According to r2SCAN-L, tetragonal TaCuAl₆ in No. 123 has a density of electronic states g(E) within roughly 0.4 eV on either side of the Fermi level of 0.501 states/eV per atom. At the GGA-PBEsol level, rhombohedral Ti₄CrN₅ in No. 166 shows a density of electronic states g(E) within roughly 0.4 eV on either side of the Fermi level of 0.443 states/eV per atom, a spin polarisation in the vicinity of the Fermi level of 3.37 %, a polycrystalline shear modulus in the Voigt-Reuss-Hill approximation of 192.9 GPa, a VRH Young's modulus of 475.6 GPa, a c11 of 557.9 GPa and a c12 of 164.8 GPa. At the SOGGA level, neutral Ni on the Co site (Ni_Co) in tetragonal CoNi₂Cu in No. 123 (32-atom simulation cell) shows a density of electronic states g(E) within roughly 0.4 eV on either side of the Fermi level of 1.041 states/eV per atom, a spin polarisation in the vicinity of the Fermi level of -57.64 %, a cell spin magnetic moment of 20.84 μ_B and a maximum local spin moment of 1.706 μ_B. At the HISS level, Cd substituting for Ag in YRhAuAg in Pmmm (1 in 8) shows a density of electronic states g(E) within roughly 0.4 eV on either side of the Fermi level of 0.250 states/eV per atom.